DFT results

Crystal & Space group & Method & Remark & Formation enthalpy [eV/atom] \\
\hline
monoclinic ordered SnSe$_{1.25}$S$_{0.75}$ & Pm & optB86b-vdW & doubtful: it includes the strain energy of another functional's geometry & -0.4 \\
tetragonal Ga$_5$PtRu$_4$ & P4/mmm & r²SCAN+SOC & - & -0.4 \\
orthorhombic SnPbSe$_3$ & Amm2 & MACE-MPA-0 (machine-learned potential) & doubtful: it relaxed to a cell whose proportions differ from the given one's by over 8% & -0.3 \\
orthorhombic Al$_7$Cu$_2$Ni$_5$ & Cmmm & DFT (PBEsol) & - & -0.5 \\